Task: estimate the PBEsol ΔSCF on HSE06 geometries result for a Zr atom (bonded to 6 O at 1.97 to 2.48 Å; 2.2 Å from the defect's centre; 1.5 Å into the orthorhombic Hf0.5Zr0.5O2 from the interface) at an O vacancy with added 2 H (charge +4; 0.7 Å into the amorphous SiO2 from the interface) in a stack of orthorhombic Hf0.5Zr0.5O2(100) on amorphous SiO2 (remark: atoms' shifts narrowly missed their lab check; one small model of the interface; the alloy is an ordered stand-in; the passivant doesn't stay bonded at the defect; a final state kept from drawing electrons into an empty level).
Answer: change in the same atom's Zr 3d binding energy on introducing the defect 1.70 eV, Zr 3d ΔBE, initial-state part (with defect minus without, same atom) 1.81 eV and screening part of the defect-induced Zr 3d core-level shift (same atom, with vs. without the defect) -0.11 eV

Q: What does HSE06 ΔSCF on r²SCAN geometries give for Y on Zr's site next to a vacancy of O in monoclinic ZrO2 (space group P21/c) (charge +1, on the O site with 3 Zr at 2.05 to 2.16 Å, atom: Zr with 6 O at 2.04 to 2.16 Å, 2.3 Å from the defect) (remark: such values missed their lab check, which had only other elements)?
A: The Zr 3d binding energy shift with respect to the pristine bulk is 0.38 eV.

Q: What does PBEsol ΔSCF on HSE06 geometries give for a Zr atom (bonded to 6 O at 2.00 to 2.64 Å and 1 Al at 2.89 Å; 1.8 Å from the defect's centre; 0.3 Å into the amorphous ZrO2 from the interface) at an O vacancy (charge 0; 0.5 Å into the amorphous Al2O3 from the interface) in a stack of amorphous ZrO2 on amorphous Al2O3 (remark: atoms' shifts narrowly missed their lab check; one small model of the interface)?
A: The Zr 3d CLS vs. mean BE inside defect-free a-ZrO₂ is -0.27 eV, the initial-state term of the Zr 3d XPS chemical shift, measured from the mean peak position within the amorphous ZrO₂ layer of the model without the defect is -0.01 eV and the final-state relaxation component of the zirconium 3d photoemission shift from the average line inside the amorphous ZrO₂ before the defect is introduced is -0.26 eV.